{"compound": "CuInSiS4", "space_group": "I-4", "system": "(110) surface, ending in S over CuIn, from the bulk band edges", "method": "HSE06", "E_vac − E_VBM [eV]": 7.1}
{"compound": "orthorhombic BaRh2Ge4S6", "space_group": "Pbca, orthorhombic", "system": "O dopant on a S site, Wyck. 8c, x/a = 0.01, y/b = 0.11, z/c = 0.96", "method": "r2SCAN with HSE06 band edges", "(2−/0) defect level above the top of the valence band [eV]": 1.52, "(2−/0) defect level below the bottom of the conduction band [eV]": 0.54}
{"compound": "rhombohedral ZnInGaO4", "space_group": "R3m, rhombohedral", "system": "interstitial Ag", "method": "r2SCAN with HSE06 band edges", "spectral width of the emission at T = 300 K (e⁻ capture, initial q = +2) [eV]": 0.56}
{"compound": "tetragonal UCu2Ge2 (101)", "space_group": "I4/mmm, tetragonal", "system": "U termination above Cu", "method": "r2SCAN", "E_vac − E_F [eV]": 2.4}
{"compound": "monoclinic ordered MgSnAs0.5P1.5 (001)", "space_group": "C2, monoclinic", "system": "a half layer of As termination above Mg, from the bulk band edges", "method": "HSE06", "electron affinity (EA) [eV]": 3.2}
{"compound": "Ga2O3", "system": "Mn hopping between interstitial positions, β-phase, +2 charge state, unpaired electrons: 5", "method": "RPA+ on HSE06's orbitals", "remark": "this method missed its lab check", "E_mig for diffusion along [0 1 0] [eV]": 0.66}
{"compound": "monoclinic V6O13 (100)", "space_group": "C2/m, monoclinic", "system": "O termination above V", "method": "r2SCAN", "E_vac − E_F [eV]": 5.9}
{"compound": "monoclinic Cu2HgGeSe2S2", "space_group": "C2, monoclinic", "system": "N dopant on a S site, growth conditions most conducive to defect formation", "method": "r2SCAN with HSE06 band edges", "formation energy (charge 0, Fermi level at VBM) [eV]": 3.03, "formation energy (charge -1, Fermi level at VBM) [eV]": 3.05}
{"compound": "monoclinic AgGeSbO5", "space_group": "C2/c, monoclinic", "system": "Al dopant on a Ge site", "method": "r2SCAN with HSE06 band edges", "remark": "further charges may be stable", "zero-phonon line for electron capture in charge state 0 [eV]": 0.99, "d_FC (electron capture, initial charge state 0) [eV]": 0.75, "mean phonon energy ħω for electron capture at q = 0 [meV]": 58, "lower bound on the Huang–Rhys factor S for electron capture in charge state 0": 13.1, "classical activation energy for non-radiative electron capture by a centre of charge 0 [eV]": 0.02}
{"compound": "ZrRh3B", "space_group": "Pm-3m", "system": "(110) surface, ending in ZrRhB over 2 Rh", "method": "r2SCAN", "E_vac − E_F [eV]": 4.1}
{"compound": "B2 WMo", "space_group": "Pm-3m", "system": "(100) surface, ending in W over Mo and, on the other side, ending in Mo over W", "method": "r2SCAN", "average surface energy [J/m^2]": 3.97, "average of the principal surface stresses (mean of both faces, tension positive) [N/m]": 2.8}
{"compound": "cinnabar-type HgTe", "system": "interstitial Hg", "method": "DD-RSH-CAM", "remark": "further charges may be stable", "(1+/2+) defect level above the top of the valence band [eV]": 0.92, "(1+/2+) defect level below the bottom of the conduction band [eV]": 0.02, "(0/1+) defect level above the top of the valence band [eV]": 0.94, "(0/1+) defect level below the bottom of the conduction band [eV]": 0.00}